Computed values

Crystal; Symmetry; Case; Functional; Work function [eV]
Hg2ZnSe3; Cc; (001) surface, ending in Se over Hg2Zn; r2SCAN+rVV10; 5.62
cubic HoRh; Pm-3m, No. 221; (100) slab, terminated by half a plane of Ho, with Rh beneath; r2SCAN meta-GGA; 2.33
tetragonal PdTa; P4/nmm, No. 129; (100) slab, PdTa-terminated, with PdTa beneath; r2SCAN meta-GGA; 4.02
BiAuOTe; P4/nmm; (001) surface, ending in half a plane of Au over Te; r2SCAN meta-GGA; 4.78
Mn4As3; C2/m; (20-1) surface, ending in half a plane of Mn over MnAs; r2SCAN meta-GGA; 4.14
B8 AlP; -; (0001) slab, terminated by half a plane of P, with Al beneath; r2SCAN meta-GGA; 5.82
AuInCr4S8; F-43m; (311) surface, ending in half a plane of S over Cr, 2 S, S, S and Au; r2SCAN meta-GGA; 5.68
ScPd2Ga; Fm-3m; (100) surface, ending in half a plane of Pd over ScGa; r2SCAN meta-GGA; 4.20
hexagonal MnS8Ta4; P63/mmc, No. 194; (10-10) slab, Ta-terminated, with 2 S beneath; r2SCAN meta-GGA; 4.27
tetragonal Au2Dy2In; P4/mbm, No. 127; (110) slab, Dy-terminated, with Au beneath; r2SCAN meta-GGA; 3.33
orthorhombic Ir2Mg2PtY3Zn; Amm2, No. 38; (011) slab, YMgPt-terminated, with Mg beneath; r2SCAN meta-GGA; 3.42
orthorhombic Te5Ti; Cmcm, No. 63; (010) slab, terminated by 2 Te, with Te beneath; r2SCAN+rVV10; 4.52
cubic Be13Np; Fm-3c, No. 226; (100) slab, terminated by half a plane of Np, with 2 Be beneath; r2SCAN meta-GGA; 3.29
Ti5Al2C3; R-3m; (01-12) surface, ending in half a plane of TiC over Al; r2SCAN meta-GGA; 3.99
Chevrel-phase CuMo3S4; P-1, No. 2; (001) slab, Cu-terminated, with S beneath; r2SCAN meta-GGA; 5.09
CoPd3Cu2; P4/mmm; (001) surface, ending in Pd over Co; r2SCAN meta-GGA; 4.71
tetragonal SrZn11; I41/amd, No. 141; (110) slab, terminated by 2 Zn, with 2 Zn and 2 Zn beneath; r2SCAN meta-GGA; 4.10
trigonal C2NV6; P-31m, No. 162; (0001) slab, N-terminated, with 3 V beneath; r2SCAN meta-GGA; 4.85
rhombohedral Al9LaMg2; R-3m, No. 166; (10-11) slab, Mg-terminated, with Al beneath; r2SCAN meta-GGA; 3.46
Cr2AlC MAX phase; P63/mmc; (10-11) surface, ending in Al over Cr and C; r2SCAN meta-GGA; 4.53
orthorhombic Al2Ba3Ge2; Immm, No. 71; (013) slab, Ba-terminated, with Al beneath; r2SCAN meta-GGA; 1.88
hexagonal Ba2La3Si7; P-62m, No. 189; (11-20) slab, terminated by half a plane of La, with Ba2Si beneath; r2SCAN meta-GGA; 2.41
CeMg2Si2-type As2BaPd2; -; (100) slab, terminated by half a plane of PdAs2, with BaPd beneath; r2SCAN meta-GGA; 4.43
tetragonal Al5CoMn4; P4/mmm, No. 123; (001) slab, Mn-terminated, with Al, Mn, Al and Co beneath; r2SCAN meta-GGA; 3.74